InP [P42/mnm] by HSE06 hybrid DFT → lowest zone-centre optic mode frequency (negative when imaginary) 26.03 cm^-1
Ag2O3 [Fdd2, orthorhombic], (100) biaxial strain, ε = -1% by MACE-MPA-0 (machine-learned potential) → lowest zone-centre optic mode frequency (negative when imaginary) 77.72 cm^-1
Mg2Cd4ZnS7 [R3m] by PET-MAD-S 1.6+D3(BJ) (machine-learned potential) → lowest zone-centre optic mode frequency (negative when imaginary) 24.28 cm^-1, mean κ_lat (T = 300 K) 7.449 W/(m·K), lattice thermal conductivity κ⊥ (normal to c) at room temperature 8.411 W/(m·K), κL along the c axis at room temperature 5.524 W/(m·K), κl,avg (300 K, no isotope scattering) 7.707 W/(m·K)
wurtzite GaN [P63mc, hexagonal], (10-10) biaxial strain, ε = +2% by HSE06 hybrid DFT → lowest zone-centre optic mode frequency (negative when imaginary) 144.7 cm^-1
SnSi6C [P3m1, trigonal], at p = 15 GPa by r2SCAN meta-GGA → lowest zone-centre optic mode frequency (negative when imaginary) 23.57 cm^-1
SrAl2S4 [I422, tetragonal], (110) biaxial strain, ε = +0.8% by DFT (PBEsol) → lowest zone-centre optic mode frequency (negative when imaginary) 61.88 cm^-1, mean high-frequency relative permittivity 4.829, long-wavelength index of refraction (isotropic average) 2.198
Cd3Se2Te [P3m1, trigonal] by bond-order (force field) → lowest zone-centre optic mode frequency (negative when imaginary) 27.17 cm^-1
Cu3NbS3Se [R3m, rhombohedral] by r2SCAN meta-GGA → lowest zone-centre optic mode frequency (negative when imaginary) 84.64 cm^-1, mean κ_lat (T = 300 K) 4.696 W/(m·K), lattice thermal conductivity κ⊥ (normal to c) at room temperature 4.483 W/(m·K), κL along the c axis at room temperature 5.123 W/(m·K), κl,avg (300 K, no isotope scattering) 4.737 W/(m·K)
VPbO2 [R-3m, rhombohedral], ε_[11-20] = -1%, uniaxial by SevenNet-l3i5 (machine-learned potential) → lowest zone-centre optic mode frequency (negative when imaginary) 47.91 cm^-1
Ge2S3 [R-3, rhombohedral], uniaxial [0001] strain of +2%, laterally clamped by r2SCAN+rVV10 → lowest zone-centre optic mode frequency (negative when imaginary) 88.22 cm^-1
Rb2AuAs [Cmcm, orthorhombic], lattice parameters set to Cs2AuAs values by HSE06 hybrid DFT → lowest zone-centre optic mode frequency (negative when imaginary) 26.11 cm^-1
tetragonal Pt2Si by r2SCAN meta-GGA → lowest zone-centre optic mode frequency (negative when imaginary) 137.2 cm^-1